Simulation summary

Task: estimate the LAK on r2SCAN geometries result for an O atom (neighbours In at 2.02 Å (which has 5 O), In at 2.16 Å (5 O), In at 2.25 Å (5 O); 2.64 Å from the defect) at an O vacancy (charge +1; the missing O was bonded to 3 In and 1 Ga; nearest metals In at 2.1 Å, In at 2.3 Å, Ga at 2.7 Å, In at 2.8 Å and In at 3.6 Å) in a-InGaZnO4 model prepared by cooling at 270 K/ps (remark: a learned potential made the glass; it may ionize in a larger cell; this form is never the stable one in HSE06).
Answer: net s spin on the atom (in its PAW sphere) 0.010 electrons and net p spin on the atom (in its PAW sphere) 0.060 electrons